DFT results

reaction Ru(OH)4(g) + e⁻ → Ru(OH)3(g) + OH⁻(g) | PBE0-D3(BJ)//ωB97X-D3(BJ) (remark: not checked against measurements) | thermodynamic threshold (T = 0 K): 1.20 eV
amorphous In-Zn mixed oxide with a molar In-to-Zn ratio of 1:2, O atom (bonded to 4 Zn; 2.88 Å from the defect) at an O vacancy holding one H (charge -1; as H on metal; the missing O was bonded to 1 In and 3 Zn; nearest metals In at 1.9 Å, Zn at 1.9 Å, Zn at 2.3 Å, Zn at 2.4 Å and Zn at 3.6 Å) | r2SCAN (remark: not checked against measurements; a learned potential made the glass; it may ionize in a larger cell; metals trap two of the electrons, and in HSE06 such forms are almost never as stable as charge +1; without the cell's charged background, about 0.2 eV higher per unit of positive charge; with the core hole its sign may differ) | O 1s XPS binding energy shift (initial-state approximation) referenced to the mean of all O sites in the defect-free film: -0.09 eV | initial-state O 1s core-level binding energy shift relative to the same atom in the defect-free structure: 0.08 eV
bare Mo(110), Si atom (bonded to O and 3 C) of intact adsorbed SiMe3(OEt), coverage 0.89 per nm² | PBEsol ΔSCF on r²SCAN+rVV10 geometries (remark: its lab check passed, but had no case like this; the hole is probably overscreened in this small cell) | Si 2p3/2 binding energy (referenced to the Fermi level, calibrated to one measured line): 101.53 eV
β-silicon nitride, interstitial H atom neighboring substitutional C on the Si site, total magnetization (μB): 0 for q = -1, 1 for q = -2 | HISS (remark: it has rearranged away from the named sites; one charge is never the lowest (negative U); one vibration describes it poorly; from an extrapolated curve; such values missed their lab check) | dimensionless Huang–Rhys coupling constant S for the defect relaxing in charge state -2 from its charge -1 geometry: 54
reaction H2O + Ge(OH)3(OGeH3) → GeH3(OH) + Ge(OH)4 in aqueous solution, 1 M undissociated species in pure water, implicit solvent only | ωB97M-V/SMD//B3LYP-D4 (remark: checked against only a few measurements) | reaction free energy at 25 °C: -1.4 kJ mol⁻¹ | electronic energy difference ΔEel (products minus reactants): 11.5 kJ mol⁻¹
a-In2O3 with interstitial H, averaged across sites | HSE06 (remark: a learned potential made the glass; not checked against measurements; the RPA puts such levels lower in energy; some of its traps are shallow in r2SCAN, and may ionise in a larger cell) | E_CBM - E(-/+): -1.11 eV | energy of the conduction band minimum relative to the (+1/-1) transition level, after any downhill hop at each charge: -1.12 eV
amorphous InGaZnO_x (In/Ga/Zn molar ratio 2/2/1), O atom (bonded to 1 In, 2 Ga and 1 Zn; 3.41 Å from the defect) at interstitial H (charge -1; as a hydroxyl; nearest metals Zn at 2.5 Å, In at 2.6 Å, In at 2.6 Å, Zn at 2.9 Å and Ga at 3.0 Å) | HSE06 on r²SCAN geometries (remark: such values missed their lab check; a learned potential made the glass; metals trap two of the electrons, and in HSE06 such forms are almost never as stable as charge +1; includes a lasting rearrangement of the glass) | ¹⁷O quadrupole coupling C_Q (eQV_zz/h): 4.57 MHz
low-density amorphous InGaZnO4 (5.24 g/cm³), O atom (bonded to 2 Ga and 1 Zn at 1.84 to 1.89 Å), melt-quench model no. 4, without defects | r²SCAN with semicore states (remark: such values missed their lab check; a learned potential made the glass) | ¹⁷O quadrupole coupling C_Q (eQV_zz/h): 5.07 MHz
gas-phase reaction CH3CH2OH + SiF(OSiH3)3 → HF + Si(OSiH3)3(OCH2CH3), second reactant: a molecular model of a fluoride; surface modeled: silica | PW6B95-D3(BJ)//ωB97X-D3(BJ) (remark: not checked against measurements) | enthalpy of activation at 298 K (singlet pathway, from separated reactants): 73.3 kJ mol⁻¹
dissociation of SbOBr3 into SbOBr2 and Br in the gas phase | PBE0-D3(BJ)//ωB97X-D3(BJ) (remark: not checked against measurements) | bond dissociation energy at 0 K: 2.13 eV
alpha-quartz silica (P3221), substitutional Mg on the Si site neighboring substitutional B on the Si site, charge 0, spin 1/2, about C1 symmetry, nucleus: Mg with 4 O at 1.82 to 2.25 Å, part of the defect, 2.12 Å from the atom with the most spin | r²SCAN on HSE06 geometries (remark: the isotropic part lacks core polarization) | ²⁵Mg Fermi contact term a_iso: 1.97 MHz | anisotropic ²⁵Mg hyperfine coupling constant b (A∥ = a + 2b): -0.22 MHz
zinc oxide (ZnO), interstitial H atom neighboring substitutional Li on the Zn site, in the q = 0 charge state | r2SCAN (remark: such values missed their lab check) | average initial-state O 1s core-level shift (CLS, binding-energy scale) from pristine bulk for 3 atoms in the shell 2.0 Å from the defect center, lower in value of the shell's 2 environments: -0.59 eV | initial-state O 1s core-level shift (CLS, binding-energy scale) from pristine bulk for one atom in the shell 2.0 Å from the defect center, higher in value of the shell's 2 site classes: 1.27 eV | initial-state O 1s core-level binding energy shift relative to the pristine crystal for an atom 3.3 Å from the defect center: 0.03 eV
Zr-doped β-Ga2O3 (C2/m, 2.5% of Ga sites substituted, 9.5×10²⁰ cm⁻³), charge-neutral periodic doping, site bonded to 6 oxygen atoms, cell fixed to the undoped r2SCAN lattice, no spin-orbit interaction | HSE06 on r²SCAN geometries (remark: not checked against measurements) | free electrons per dopant: 1 | calculated band gap of the pristine host: 4.151 eV
vanadium disilicide (VSi2) (P6222), substitutional Ti on the Si site | r2SCAN (remark: not checked against measurements) | formation energy relative to the most stable Ti site in the extreme V-rich limit, where a native defect has zero formation energy: 0.00 eV | formation energy relative to the most stable Ti site in the extreme Si-rich limit, where a native defect has zero formation energy: 5.11 eV | E_f − E_f,min for Ti sites at mid-range chemical potentials: 2.48 eV
gaseous SnOI2⁺, doublet, cation of: diiodooxotin | ωB97X-D3(BJ) | ω_1 (harmonic, 6 modes in ascending order): 57 1/cm | ω_2 (harmonic, 6 modes in ascending order): 98 1/cm | ω_3 (harmonic, 6 modes in ascending order): 114 1/cm | ω_4 (harmonic, 6 modes in ascending order): 212 1/cm | ω_5 (harmonic, 6 modes in ascending order): 302 1/cm | ω_6 (harmonic, 6 modes in ascending order): 669 1/cm
ZnCl2 adsorbed on hydroxylated β-Ga2O3(010), with 5.8 terminal OH and 5.8 bridging OH per nm², coverage 0.73 per nm², intact | r²SCAN+rVV10 (remark: partly dissociated, with a bond stretched by over 18%) | shortest bond from adsorbate Cl to surface Ga: 2.48 Å | shortest bond from adsorbate Zn to surface O: 2.00 Å | shortest H-bond distance r(H···Cl), surface O-H donor: 2.30 Å | largest Zn-Cl bond length change upon adsorption: 0.461 Å
Ru(0001) (clean surface), reaction Ru(tmm)(CO)3 → Ru(tmm)(CO)3* (between the inhibitors; Ru(tmm)(CO)3 = tricarbonyl(trimethylenemethane)ruthenium) at a full inhibitor layer of isopropanol (bound by iPrOH → C3H7O* + ½ H2; 3.8 per nm²), lateral cell area: 1.57 nm² | r²SCAN+rVV10 (remark: not checked against measurements; other bonds change too) | reaction energy from the separated reactants to the adsorbed products: -2.31 eV
cubic-derived (Fm-3m) ZrO2 (111) film with 8 layers of metal ions and vacuum on both sides, uncovered surfaces, symmetry kept fixed | r²SCAN on r²SCAN+rVV10 geometries (remark: not checked against measurements) | energy of the parent bulk crystal relative to the bulk monoclinic (P21/c) phase: 167.6 meV per cation
CH3CH(CH3)CH3 adsorbate on γ-phase TiAl(110) with Al termination | r²SCAN+rVV10//rev-vdW-DF2 (remark: the same calculation in rev-vdW-DF2 missed its lab check; the slab's lower magnetic state isn't used) | energy of adsorption (negative = exothermic): -0.31 eV | E_form using CH4 gas and H2 gas as references: 1.84 eV
wurtzite cadmium selenide (P63mc), interstitial Si atom | r²SCAN+rVV10 (remark: the guest may have taken a host atom's site) | d_min(Si–Se), q = +4: 2.28 Å
aqueous cleavage of the Si-O bond of Si(OH)2-O in the ring Si(OH)2O(SiH2O)4 (a cluster model of SiO2) by water (helped by H3PO4), 1 M etchant, 3 more waters treated explicitly, associative channel | PBE0-D3(BJ)/SMD//B3LYP-D4 (remark: this method missed its lab check; the change with temperature is unreliable) | log₁₀(k_TST/s⁻¹) per bond (80 °C, [etchant] = 1 M): -1.8 | log₁₀(k_TST/s⁻¹) per bond (160 °C, [etchant] = 1 M): -1.2
tantalum nitride (TaN) (P-6m2), WC structure, under uniaxial tensile stress along [0001] | r2SCAN (remark: past the first instability in r2SCAN) | interatomic distance of the most elongated Ta-N neighbor pair at 32.5% strain in tension: 2.534 Å | interatomic distance of the most elongated Ta-N neighbor pair at 35% strain in tension: 2.561 Å | interatomic distance of the most elongated Ta-N neighbor pair at 37.5% strain in tension: 2.587 Å
amorphous HfO2 with 6.7 OH per nm², reaction O-H* + Ru(tmm)(CO)3 → O-Ru(CO)3(tmm·H)* (Ru(tmm)(CO)3 = tricarbonyl(trimethylenemethane)ruthenium) at a full inhibitor layer of butylphosphonic acid (bound by BuPO3H2 + OH* → PC4H10O3* + H2O; 3.3 per nm²), 1.19 nm² cell | optB88-vdW//r²SCAN+rVV10 (remark: not checked against measurements; a higher saddle may lie on the way; from a constrained structure, not a true saddle; one patch of a glass that a learned potential made) | apparent barrier (transition state vs. separated reactants): 1.86 eV | Ea from the adsorbed state: 2.63 eV | ΔETS, inhibited minus uninhibited surface, each at its best site: 1.61 eV
reaction HCl* → Cl* + H* on Si-terminated tetragonal MoSi2(112) precovered with 4.8 Si per nm², simulation cell of 1.24 nm² in the surface plane | RPBE//rev-vdW-DF2 (remark: not checked against measurements; an adsorbed state may be short-lived) | reaction energy for separately adsorbed reactants and products: -1.62 eV
gallium phosphide (GaP), P vacancy, charge 0, spin 1/2, about Cs symmetry, nucleus: P with 4 Ga at 2.35 to 2.37 Å, 2.35 Å from the atom with the most spin, mean of 2 alike | HSE06 (remark: this charge is never the stable one) | local spin population from Voronoi analysis: 0.039 electrons | PAW-sphere s spin population of the atom: 0.004 electrons | PAW-sphere p spin population of the atom: 0.017 electrons | d-projected spin magnetization within the atom's PAW sphere: 0.002 electrons
amorphous InGaZnO_x (In/Ga/Zn molar ratio 3/1/2), O atom (bonded to 2 In and 2 Ga; 3.81 Å from the defect) at an O vacancy holding one H (charge +1; as H on metal; the missing O was bonded to 4 In; nearest metals In at 2.1 Å, In at 2.3 Å, In at 2.3 Å, In at 2.5 Å and Ga at 3.5 Å) | LAK on r²SCAN geometries (remark: such values missed their lab check; a learned potential made the glass) | ¹⁷O quadrupole coupling C_Q (eQV_zz/h): 3.54 MHz
V_Si near the fully strained Si0.75Ge0.25/Si(001) heterointerface, 2.0 Å into the Si from interface 1, Si coordination 4 | TASK (remark: one site in one model; a nearby site is lower; a lower state of another sort isn't counted; the same calculation in HSE06 missed its lab check) | effective correlation energy U for defect charge q = +1: 0.05 eV | effective correlation energy U for defect charge q = 0: 0.64 eV | effective correlation energy U for defect charge q = -1: 0.05 eV
a-SiCN:H with 39 at.% H (modeled as Si36N22C28H54), one CO molecule, most favorable site in one cell, center to nearest glass atom 2.4 Å before insertion, shortest contact after insertion 2.45 Å for C–H | r²SCAN on r²SCAN+rVV10 geometries (remark: not checked against measurements; the glass is a bond-switching model; for the intact gas, which may also react with the glass) | solution energy E_sol (gas-phase reference, negative = bound): 0.07 eV
AlN:Sc (41.7 cat%), layered hexagonal structure with the layers fixed flat, in-plane lattice fixed to that of wurtzite (0001) at -1% biaxial strain, one Al28Sc20N48 special quasirandom structure | LDA (remark: not checked against measurements) | lattice constant a: 3.269 Å | c-axis lattice parameter: 4.432 Å
gas-phase TS connecting the reactants Si(OCH3)3(CH2CH2CH3) and cyclo[OSiH2OSiH2OSiH2OSiH2] with the product Si(OCH3)2(CH2CH2CH3)(OSiH2OSiH2OSiH2OSiH2OCH3), singlet path; second reactant: a molecular model of a siloxane ring of four Si; surface modeled: silica | ωB97X-D3(BJ) | Si-O distance (longer forming bond): 1.78 Å | Si-O Mayer bond order (longer forming bond): 0.74
gaseous Cr(PF3), name: (trifluorophosphine)chromium | B2GP-PLYP-D3(BJ)//ωB97X-D3(BJ) (remark: not checked against measurements) | vertical IP: 6.07 eV | adiabatic ionization energy: 5.94 eV | vertical EA: 0.31 eV | adiabatic electron affinity (AEA): 0.64 eV | vertical electron detachment energy of the anion: 0.79 eV
SMoSe/SeMoS bilayer of Janus MoSSe in the AbA BcB configuration, atomic planes listed from the bottom, A/B/C for anions and a/b/c for cations | rev-vdW-DF2 with spin-orbit coupling (remark: not checked against measurements) | calculated energy gap: 1.3 eV